First-principles data

Formula & System & Functional & Remark & Transition level above valence band of monolayer WS2 (+2/+1) [eV] & Transition level above valence band of monolayer WS2 (+2/0) [eV] \\
\hline
O vacancy near the a-HfO$_2$/monolayer-WS$_2$ interface & distance to interface 2 = 4.3 Å, in a-HfO$_2$, Hf coordination number 4 & HISS & one site in one model; one charge is only metastable; includes a wider rearrangement of the stack; not converged with the cell's size; a lower structure may be missing; the same calculation in HSE06 missed its lab check & 3.23 & 3.02 \\